Zn2InHgAl2 (P4mm) was studied in DFT (r2SCAN), where its energy of mixing from ZnInAl and ZnHgAl in the P4/nmm structure equals 1.346 meV/atom.